We ran HSE06 hybrid DFT on a vanadium atom occupying a lanthanum lattice site in hexagonal lanthana (charge +1, spin 1/2, about Cs symmetry, nucleus: V with 4 O at 1.77 to 1.86 Å, part of the defect and with the most spin) and found that its Voronoi spin population of the atom is 0.945 electrons, its net s-electron spin within the atom's projector augmented-wave sphere is 0.006 electrons, its spin-up minus spin-down p occupation in the atom's PAW sphere is 0.004 electrons and its atomic d spin population ρd (PAW sphere) is 0.928 electrons. When the nitrogen–aluminum complex (N_O–Al_Zr) in ordered Hf0.5Zr0.5O2 [Pc] (polar orthorhombic phase, Hf and Zr in alternate (001) planes, charge +3, spin 1/2, on the O site with 1 Hf and 2 Zr at a mean 2.11 Å, about C1 symmetry, nucleus: Hf with 7 O at 2.10 to 2.25 Å, 3.17 Å from the atom with the most spin) is calculated with r2SCAN on HSE06 geometries, the Voronoi spin population of the atom is 0.005 electrons. We ran HSE06 hybrid DFT on silver on a lattice site in diamond cubic silicon (charge +1, spin 1, about Cs symmetry, nucleus: Si with 3 Si at 2.33 to 2.35 Å and 1 Ag at 2.49 Å, with the most spin) (remark: the ground state is unsure) and found that its Voronoi spin population of the atom is 0.318 electrons, its net s-electron spin within the atom's projector augmented-wave sphere is 0.013 electrons, its spin-up minus spin-down p occupation in the atom's PAW sphere is 0.123 electrons and its atomic d spin population ρd (PAW sphere) is 0.003 electrons. When a chromium atom occupying a zirconium lattice site in monoclinic zirconium dioxide [P21/c] (charge +1, spin 1/2, about C1 symmetry, nucleus: Zr with 7 O at 2.03 to 2.30 Å, 3.13 Å from the atom with the most spin) is calculated with DD-PBE0 on HSE06 geometries, the Voronoi spin population of the atom is 0.005 electrons.